DFT results

GaP, interstitial Zn atom, lowest-energy state along the hop path; r²SCAN (remark: a rival form or path lies close; not checked against measurements); lowest eigenvalue of the elastic dipole tensor in charge state 0 (positive for lattice expansion): 8.2 eV; median of the three elastic dipole tensor eigenvalues for the defect with charge 0 (positive when the crystal tends to expand): 8.2 eV; largest eigenvalue of the defect force-dipole tensor at charge 0 (positive when the defect expands the lattice): 10.9 eV
rutile SnO2 (P42/mnm), Al on Sn's site next to In on Sn's site, in its lowest form at each charge; HSE06 (remark: the supercell may bias an open shell's anisotropy; not checked against measurements); algebraically smallest eigenvalue of P_ij, the elastic dipole tensor, in the -1 charge state with E_F at the valence-band edge (positive if the crystal expands): -6.1 eV; middle of the three eigenvalues of the elastic dipole P, charge state q = -1, Fermi level pinned at the VBM, P > 0 for expansion: -5.4 eV; maximum eigenvalue of the elastic dipole tensor P_ij for q = -1 and E_F = E_VBM (positive = expansive): 0.4 eV
sinoite (Si2N2O), pair made of a substitutional B impurity at the Si site and a N-on-O antisite defect, energetically preferred configuration in each charge state; HSE06 (remark: the supercell may bias an open shell's anisotropy; not checked against measurements); lowest eigenvalue of the elastic dipole tensor in charge state 0 (positive for lattice expansion): -6.6 eV; median of the three elastic dipole tensor eigenvalues for the defect with charge 0 (positive when the crystal tends to expand): -5.3 eV; largest eigenvalue of the defect force-dipole tensor at charge 0 (positive when the defect expands the lattice): -4.1 eV
Si, pair made of substitutional Se and substitutional Sn, energetically preferred configuration in each charge state; HSE06; lowest eigenvalue of the elastic dipole tensor in charge state 0 (positive for lattice expansion): 5.8 eV; median of the three elastic dipole tensor eigenvalues for the defect with charge 0 (positive when the crystal tends to expand): 10.6 eV; largest eigenvalue of the defect force-dipole tensor at charge 0 (positive when the defect expands the lattice): 10.6 eV
theta-Al2O3, pair made of a substitutional S impurity at the O site and a vacancy on the O sublattice, lowest-energy state along the hop path; HSE06 (remark: a rival form or path lies close; not checked against measurements); algebraically smallest eigenvalue of P_ij, the elastic dipole tensor, in the +2 charge state with E_F at the valence-band edge (positive if the crystal expands): 13.3 eV; middle of the three eigenvalues of the elastic dipole P, charge state q = +2, Fermi level pinned at the VBM, P > 0 for expansion: 20.0 eV; maximum eigenvalue of the elastic dipole tensor P_ij for q = +2 and E_F = E_VBM (positive = expansive): 30.9 eV
wurtzite AlN (P63mc), Sc on Al's site next to interstitial N, in its lowest form at each charge; r²SCAN (remark: not checked against measurements); algebraically smallest eigenvalue of P_ij, the elastic dipole tensor, in the +1 charge state with E_F at the valence-band edge (positive if the crystal expands): 19.8 eV; middle of the three eigenvalues of the elastic dipole P, charge state q = +1, Fermi level pinned at the VBM, P > 0 for expansion: 19.9 eV; maximum eigenvalue of the elastic dipole tensor P_ij for q = +1 and E_F = E_VBM (positive = expansive): 30.8 eV
4H-SiC, pair made of a substitutional N impurity at the C site and an interstitial N atom, energetically preferred configuration in each charge state; DD-r2SCAN (remark: not checked against measurements); algebraically smallest eigenvalue of P_ij, the elastic dipole tensor, in the +1 charge state with E_F at the valence-band edge (positive if the crystal expands): 2.4 eV; middle of the three eigenvalues of the elastic dipole P, charge state q = +1, Fermi level pinned at the VBM, P > 0 for expansion: 5.6 eV; maximum eigenvalue of the elastic dipole tensor P_ij for q = +1 and E_F = E_VBM (positive = expansive): 27.9 eV
HfZrO4 (Pc), Al on Zr's site next to F on O's site, an ordered alloy, in its lowest form at each charge; HSE06 (remark: not checked against measurements); algebraically smallest eigenvalue of P_ij, the elastic dipole tensor, in the -2 charge state with E_F at the valence-band edge (positive if the crystal expands): -2.3 eV; middle of the three eigenvalues of the elastic dipole P, charge state q = -2, Fermi level pinned at the VBM, P > 0 for expansion: 4.3 eV; maximum eigenvalue of the elastic dipole tensor P_ij for q = -2 and E_F = E_VBM (positive = expansive): 9.3 eV
cubic CaF2, pair made of a substitutional Cd impurity at the Ca site and a vacancy on the Ca sublattice, lowest-energy state along the hop path; PBEsol (remark: a rival form or path lies close; not checked against measurements); algebraically smallest eigenvalue of P_ij, the elastic dipole tensor, in the -2 charge state with E_F at the valence-band edge (positive if the crystal expands): 8.8 eV; middle of the three eigenvalues of the elastic dipole P, charge state q = -2, Fermi level pinned at the VBM, P > 0 for expansion: 8.9 eV; maximum eigenvalue of the elastic dipole tensor P_ij for q = -2 and E_F = E_VBM (positive = expansive): 8.9 eV
HfSiO4 (I41/amd), Si on Hf's site next to Ti on Hf's site, in its lowest form at each charge; HSE06 (remark: the supercell may bias an open shell's anisotropy; not checked against measurements); algebraically smallest eigenvalue of P_ij, the elastic dipole tensor, in the -1 charge state with E_F at the valence-band edge (positive if the crystal expands): -23.3 eV; middle of the three eigenvalues of the elastic dipole P, charge state q = -1, Fermi level pinned at the VBM, P > 0 for expansion: -15.9 eV; maximum eigenvalue of the elastic dipole tensor P_ij for q = -1 and E_F = E_VBM (positive = expansive): 5.9 eV
baddeleyite (ZrO2), pair made of a substitutional Cl impurity at the O site and a substitutional Si impurity at the Zr site, energetically preferred configuration in each charge state; r²SCAN (remark: not checked against measurements); algebraically smallest eigenvalue of P_ij, the elastic dipole tensor, in the +1 charge state with E_F at the valence-band edge (positive if the crystal expands): -7.3 eV; middle of the three eigenvalues of the elastic dipole P, charge state q = +1, Fermi level pinned at the VBM, P > 0 for expansion: 0.1 eV; maximum eigenvalue of the elastic dipole tensor P_ij for q = +1 and E_F = E_VBM (positive = expansive): 16.2 eV
monoclinic HfO2 (P21/c), Nb on Hf's site next to interstitial F, in its lowest form at each charge; HSE06 (remark: not checked against measurements); lowest eigenvalue of the elastic dipole tensor in charge state 0 (positive for lattice expansion): -6.2 eV; median of the three elastic dipole tensor eigenvalues for the defect with charge 0 (positive when the crystal tends to expand): -0.4 eV; largest eigenvalue of the defect force-dipole tensor at charge 0 (positive when the defect expands the lattice): 2.7 eV
alpha-quartz SiO2 (P3221), C on Si's site next to C on Si's site, in its lowest form at each charge; r²SCAN (remark: depends on the cell's size; the pair may not be bound; not checked against measurements); lowest eigenvalue of the elastic dipole tensor in charge state 0 (positive for lattice expansion): -16.9 eV; median of the three elastic dipole tensor eigenvalues for the defect with charge 0 (positive when the crystal tends to expand): -15.0 eV; largest eigenvalue of the defect force-dipole tensor at charge 0 (positive when the defect expands the lattice): -9.6 eV
zircon (ZrSiO4), pair made of a substitutional P impurity at the Si site and an interstitial H atom, energetically preferred configuration in each charge state; r²SCAN (remark: the pair may not be bound; not checked against measurements); algebraically smallest eigenvalue of P_ij, the elastic dipole tensor, in the +2 charge state with E_F at the valence-band edge (positive if the crystal expands): -1.8 eV; middle of the three eigenvalues of the elastic dipole P, charge state q = +2, Fermi level pinned at the VBM, P > 0 for expansion: -0.1 eV; maximum eigenvalue of the elastic dipole tensor P_ij for q = +2 and E_F = E_VBM (positive = expansive): 5.6 eV
cubic Y2O3 (Ia-3), interstitial Mn, in the lowest form on its migration path; PBEsol (remark: a rival form or path lies close; the supercell may bias an open shell's anisotropy; not checked against measurements); algebraically smallest eigenvalue of P_ij, the elastic dipole tensor, in the +2 charge state with E_F at the valence-band edge (positive if the crystal expands): 8.4 eV; middle of the three eigenvalues of the elastic dipole P, charge state q = +2, Fermi level pinned at the VBM, P > 0 for expansion: 10.7 eV; maximum eigenvalue of the elastic dipole tensor P_ij for q = +2 and E_F = E_VBM (positive = expansive): 13.6 eV
GaN, pair made of a substitutional Mn impurity at the Ga site and a vacancy on the Ga sublattice, energetically preferred configuration in each charge state; DD-r2SCAN (remark: the spin is unsure; not checked against measurements); algebraically smallest eigenvalue of P_ij, the elastic dipole tensor, in the -1 charge state with E_F at the valence-band edge (positive if the crystal expands): -0.8 eV; middle of the three eigenvalues of the elastic dipole P, charge state q = -1, Fermi level pinned at the VBM, P > 0 for expansion: 3.7 eV; maximum eigenvalue of the elastic dipole tensor P_ij for q = -1 and E_F = E_VBM (positive = expansive): 7.5 eV
InP, pair made of a substitutional Be impurity at the In site and a substitutional Si impurity at the In site, energetically preferred configuration in each charge state; r²SCAN; lowest eigenvalue of the elastic dipole tensor in charge state 0 (positive for lattice expansion): -17.9 eV; median of the three elastic dipole tensor eigenvalues for the defect with charge 0 (positive when the crystal tends to expand): -17.8 eV; largest eigenvalue of the defect force-dipole tensor at charge 0 (positive when the defect expands the lattice): -17.2 eV
GaSb, interstitial F atom, lowest-energy state along the hop path; HSE06 (remark: not checked against measurements); algebraically smallest eigenvalue of P_ij, the elastic dipole tensor, in the -1 charge state with E_F at the valence-band edge (positive if the crystal expands): 0.7 eV; middle of the three eigenvalues of the elastic dipole P, charge state q = -1, Fermi level pinned at the VBM, P > 0 for expansion: 1.6 eV; maximum eigenvalue of the elastic dipole tensor P_ij for q = -1 and E_F = E_VBM (positive = expansive): 1.6 eV
ZnTe (F-43m), Cl on Te's site next to interstitial H, in its lowest form at each charge; r²SCAN (remark: not checked against measurements); lowest eigenvalue of the elastic dipole tensor in charge state 0 (positive for lattice expansion): -5.5 eV; median of the three elastic dipole tensor eigenvalues for the defect with charge 0 (positive when the crystal tends to expand): -0.5 eV; largest eigenvalue of the defect force-dipole tensor at charge 0 (positive when the defect expands the lattice): 3.0 eV
Ge, P-vacancy complex, energetically preferred configuration in each charge state; HSE06 (remark: the spin is unsure); algebraically smallest eigenvalue of P_ij, the elastic dipole tensor, in the -1 charge state with E_F at the valence-band edge (positive if the crystal expands): -13.2 eV; middle of the three eigenvalues of the elastic dipole P, charge state q = -1, Fermi level pinned at the VBM, P > 0 for expansion: -13.2 eV; maximum eigenvalue of the elastic dipole tensor P_ij for q = -1 and E_F = E_VBM (positive = expansive): -1.2 eV
beta-Ga2O3, pair made of a substitutional C impurity at the O site and a substitutional Zn impurity at the Ga site, energetically preferred configuration in each charge state; HSE06 (remark: not checked against measurements); algebraically smallest eigenvalue of P_ij, the elastic dipole tensor, in the +3 charge state with E_F at the valence-band edge (positive if the crystal expands): 4.2 eV; middle of the three eigenvalues of the elastic dipole P, charge state q = +3, Fermi level pinned at the VBM, P > 0 for expansion: 10.1 eV; maximum eigenvalue of the elastic dipole tensor P_ij for q = +3 and E_F = E_VBM (positive = expansive): 15.2 eV
rutile GeO2 (P42/mnm), Al on Ge's site next to F on O's site, in its lowest form at each charge; HSE06 (remark: not checked against measurements); lowest eigenvalue of the elastic dipole tensor in charge state 0 (positive for lattice expansion): -2.8 eV; median of the three elastic dipole tensor eigenvalues for the defect with charge 0 (positive when the crystal tends to expand): -0.5 eV; largest eigenvalue of the defect force-dipole tensor at charge 0 (positive when the defect expands the lattice): 6.0 eV
rhombohedral LaAlO3, pair made of a substitutional Ca impurity at the La site and a substitutional F impurity at the O site, energetically preferred configuration in each charge state; r²SCAN (remark: rough, as the host's stress is far from linear; depends on the cell's size; not checked against measurements); lowest eigenvalue of the elastic dipole tensor in charge state 0 (positive for lattice expansion): -8.6 eV; median of the three elastic dipole tensor eigenvalues for the defect with charge 0 (positive when the crystal tends to expand): -7.3 eV; largest eigenvalue of the defect force-dipole tensor at charge 0 (positive when the defect expands the lattice): 9.6 eV
cubic Sc2O3 (Ia-3), Al on Sc's site next to a vacancy of O, in its lowest form at each charge; HSE06 (remark: not checked against measurements); algebraically smallest eigenvalue of P_ij, the elastic dipole tensor, in the +2 charge state with E_F at the valence-band edge (positive if the crystal expands): -10.6 eV; middle of the three eigenvalues of the elastic dipole P, charge state q = +2, Fermi level pinned at the VBM, P > 0 for expansion: -6.1 eV; maximum eigenvalue of the elastic dipole tensor P_ij for q = +2 and E_F = E_VBM (positive = expansive): -0.4 eV